Simulation summary

compound, case, functional, remark, zirconium-91 principal hyperfine coupling (smallest in magnitude) [MHz], zirconium-91 principal hyperfine coupling (intermediate in magnitude) [MHz], A(⁹¹Zr) principal value (largest in magnitude) [MHz]
baddeleyite (ZrO2), "nitrogen–calcium defect pair (N(O)–Ca(Zr)), charge +2, spin 1/2, on the O site with 3 Zr at a mean 2.09 Å, about C1 symmetry, nucleus: Zr with 7 O at 2.04 to 2.49 Å, 3.41 Å from the atom with the most spin", DFT-HSE06, the isotropic part is numerically unsure by about 3 MHz; the isotropic part lacks core polarization, -5.38, -5.52, -9.87